Calculated properties

crystal & symmetry & theory & result \\
\hline
La2Pd3Ge2 & C2/m & DFT-r2SCAN & La 5d orbital occupancy per atom 2.1; normalized first moment of the occupied La 5d projected density of states about EF -2.31 eV; La 4f orbital occupancy per atom 0.2; normalized first moment of the occupied La 4f projected density of states about EF -1.88 eV; Pd 4d orbital occupancy per atom 9.2; normalized first moment of the occupied Pd 4d projected density of states about EF -3.17 eV \\
Tl3Cr2HfS6 & C2/m & DFT-r2SCAN & S 3p orbital occupancy per atom 4.7; normalized first moment of the occupied S 3p projected density of states about EF -3.62 eV \\
Hf2Zn3Al & P63/mmc & DFT-r2SCAN & Hf 5d orbital occupancy per atom 3.5; normalized first moment of the occupied Hf 5d projected density of states about EF -1.83 eV; Zn 3d orbital occupancy per atom 9.9; normalized first moment of the occupied Zn 3d projected density of states about EF -7.55 eV; Al 3p orbital occupancy per atom 3.1; normalized first moment of the occupied Al 3p projected density of states about EF -3.40 eV \\
Ca3V10O25 & P1 & r2SCAN+U & V 3d orbital occupancy per atom 2.9; band center ε_3d − E_VBM of occupied V states -4.70 eV; O 2p orbital occupancy per atom 4.9; band center ε_2p − E_VBM of occupied O states -4.45 eV \\